Computed values

* bare α-Al2O3(0001), recoil ejection of Al from the surface, kick 25° from the outward normal at a random open azimuth to the Al atom, which has 3 Al-O bonds to the surface and is outermost, 1.37 nm² cell at 0 K, one trajectory after a recoil of 18.42 eV: r²SCAN molecular dynamics attractive force drawing Al back to the surface after 5.58 fs 4.34 eV/Å, attractive force drawing Al back to the surface after 10.81 fs 5.80 eV/Å, attractive force drawing Al back to the surface after 16.75 fs 6.84 eV/Å, attractive force drawing Al back to the surface after 23.59 fs 2.99 eV/Å, attractive force drawing Al back to the surface after 31.2 fs 2.86 eV/Å, attractive force drawing Al back to the surface after 41.18 fs 2.10 eV/Å